DFT results

When ordered Mg0.8Zn0.2Se in R3m, rhombohedral is calculated with DFT-PBEsol, the Debye temperature from elastic constants is 243.2 K.